Simulation summary

Compound, System, Functional, Remark, Result
5-layer stack of WSe2 in AbA BcB CaC AcA BaB stacking, "atomic planes listed from the bottom, A/B/C for anions and a/b/c for cations", r2SCAN+rVV10, not checked against measurements, areal binding energy per interlayer interface 22.05 meV/Å²; potential step (top vacuum minus bottom vacuum) -48.9 mV; out-of-plane 2D polarisation (positive upwards) -0.433 pC/m
4-layer WS2 with AbA CaC AbA BaB stacking, "atomic planes listed from the bottom, A/B/C for anions and a/b/c for cations", r2SCAN+rVV10, not checked against measurements, areal binding energy per interlayer interface 22.34 meV/Å²; potential step (top vacuum minus bottom vacuum) -0.9 mV; out-of-plane 2D polarisation (positive upwards) -0.008 pC/m
"MoS2 (3 layers, stacked AbA BcB CaC)", "atomic planes listed from the bottom, A/B/C for anions and a/b/c for cations", r2SCAN+rVV10, not checked against measurements, areal binding energy per interlayer interface 21.90 meV/Å²